Formula	System	Method	Remark	Isotropic part of the ²⁹Si hyperfine tensor [MHz]	²⁹Si anisotropic HFCC A_aniso (A∥ = A_iso + 2A_aniso) [MHz]
diamond cubic silicon	Cl interstitial defect (Cl_i), charge 0, spin 1/2, about C2 symmetry, nucleus: Si with 4 Si at 2.36 Å, 5.04 Å from the atom with the most spin, mean of 2 alike	r2SCAN on HSE06 geometries	the cell is far too small for this state; sensitive to the k-mesh; rough, as it's sensitive to the k-mesh; the isotropic part lacks core polarization	-13.8	-0.24
4H-silicon carbide	Sc–F complex (Sc_Si–F_i), 4H polytype, charge -1, spin 1/2, on the quasi-cubic site of Si, about C1 symmetry, nucleus: Si with 4 C at 1.87 to 1.89 Å, 4.38 Å from the atom with the most spin	PBEsol on HSE06 geometries	this charge is never the stable one; the isotropic part lacks core polarization	-14.9	-3.38